Calculated properties

Task: estimate the TASK result for interstitial Ge near the interface of HfO2/SiO2 on Si0.75Ge0.25(001) strained to Si (0.3 Å into the Si0.75Ge0.25 from interface 4, the lower (001) face of Si0.75Ge0.25 against SiO2, bonded to 3 Ge + 2 Si at charge +2, bonded to 1 Ge + 1 H + 1 Si at charge -1) (remark: one site in one model; shallow levels aren't counted; the defect moves or rebonds away from this site).
Answer: stable charge state across the Si0.75Ge0.25 band gap 0.00 e

Q: What does HISS give for Ga on Si's site near the interface of pseudomorphic Si0.75Ge0.25 on Si(001) (2.0 Å into the Si from interface 1, at a site bonded to 4 Si) (remark: one site in one model; shallow levels aren't counted)?
A: The stable charge state across the Si0.75Ge0.25 band gap is -1 e.

Q: What does HISS give for a Si dangling bond (backed by three O) with added Br near the interface of SiO2 on Si0.75Ge0.25(001) strained to Si (in the amorphous SiO2, 3.6 Å away from interface 2) (remark: one site in one model; shallow levels aren't counted; a lower structure may be missing)?
A: The stable charge state across the Si0.75Ge0.25 band gap is 0.00 e.